Simulation summary

- amorphous ZrO2 on amorphous Al2O3, O vacancy (charge +2; 1.9 Å into the amorphous ZrO2 from the interface; nearest its centre are O at 0.8 Å, Zr at 2.1 Å and Zr at 2.2 Å) in a stack: PBEsol on HSE06 geometries (remark: atoms' shifts narrowly missed their lab check; one small model of the interface; includes a wider rearrangement of the stack; atoms move off their sites; the defect has rebonded away from its first site) change in initial-state O 1s binding energy caused by the defect at one atom 2.8 Å from its centre 0.41 eV, defect-induced initial-state O 1s binding-energy shift for one atom 3.0 Å from the defect center (lower-valued of 2 site types at that distance) 0.27 eV, defect-induced O 1s BE shift without final-state effects (one atom 3.0 Å from the defect center, higher signed value of the 2 site types there) 0.44 eV, change in initial-state O 1s binding energy caused by the defect at one atom 3.1 Å from its centre 0.45 eV, change in initial-state O 1s binding energy caused by the defect at one atom 3.2 Å from its centre 0.44 eV, change in initial-state O 1s binding energy caused by the defect at one atom 3.3 Å from its centre 0.33 eV